With DFT (PBEsol), we obtain for Rh3Zn (space group P4/mmm, #123) (in the unit cell of Cu3Zn) an ab-plane electron-phonon resistivity at 300 K of 6.221 uOhm cm, a phonon-limited electrical resistivity ρc at 300 K of 10.03 uOhm cm, a λe-ph of 0.277 and a mean free path le of conduction electrons at 300 K of 10.06 nm. With DFT (PBEsol), we obtain for MgGa2GeN4 (space group I-42m, #121) a bulk modulus K of 174 GPa. With PET-MAD-S 1.6 (machine-learned potential), we obtain for MoRh2Al3 (space group P4/mmm, #123) a bulk modulus K of 177 GPa. Calculations on ordered Mg0.75Zn0.25Se0.5Te0.5 (space group R3m, #160) (in the unit cell of Cd3ZnSe2Te2) with PBEsol0 yield a calculated lowest direct bandgap of 2.711 eV. Calculations on Be4Se3O (space group P-43m, #215) (+1% axial strain in the [110] direction) with hybrid DFT (HSE06) yield a calculated lowest direct bandgap of 2.587 eV. With DFT (PBEsol), we obtain for ZrNb3C3 (space group R3m) (remark: doubtful: the average over energy may be far from the value at the Fermi level itself, and can even change the other way) a N(E) within ~0.2 eV of EF of 0.623 states/eV per atom. With optB88-vdW, we obtain for Al2Ni3As (space group R-3m, #166) (remark: doubtful: the average over energy may be far from the value at the Fermi level itself, and can even change the other way) a N(E) within ~0.2 eV of EF of 0.440 states/eV per atom. Calculations on Ta2MoLi (space group P4/mmm) with SG4 yield an atomic volume of 15.8 Å3/atom. Calculations on CdGaPSe (space group R3m, #160) with PET-MAD-S 1.6 (machine-learned potential) yield a Hill shear modulus of 30.52 GPa, a Hill-averaged Young's modulus of 78.62 GPa, an elastic constant C11 of 103.4 GPa, an elastic constant C12 of 36.47 GPa, an elastic constant C13 of 37.04 GPa and an elastic constant C33 of 132.1 GPa. With hybrid DFT (HSE06), we obtain for Sc2AlN3 (space group I4/mmm, #139) an atomic volume of 10.5 Å3/atom. Calculations on MgHfNiZn (space group F-43m, #216) with DFT (PBEsol) yield an atomic volume of 15.5 Å3/atom. With DFT (r2SCAN), we obtain for YTeO (space group Cmce, #64) a volumetric mass density of 6.193 g cm⁻³, an average nearest-neighbor distance of 2.464 Å, a unit cell dimension a of 13.33 Å, a b lattice parameter of 6.135 Å, a c-axis lattice parameter of 6.099 Å and a first-shell ⟨d⟩ at the Te site of 2.792 Å. Calculations on ordered CrSe0.25S1.75 (space group Cm, #8) with rVV10 yield a mean separation ⟨d⟩ between sulfur and its 3 closest neighbors of 2.314 Å and a mean separation ⟨d⟩ between selenium and its 3 closest neighbors of 2.444 Å. With DFT (r2SCAN), we obtain for Cs2MgH4 (space group I4/mmm) (+1.6% uniaxial strain along [100]) a minimum optical phonon frequency ω_min at the Γ point (imaginary modes negative) of 60.80 cm^-1. With r2SCAN+SOC, we obtain for MgBe5S2Te4 (space group P3m1, #156) (+3% axial strain in the [0001] direction) an elastic strain energy of 7.631 meV/atom and a uniaxial tensile stress (negative in compression) of 3.769 GPa. Calculations on CsTl2I3 (space group P-3m1) with PBEsol0 yield a calculated bandgap energy of 3.78 eV.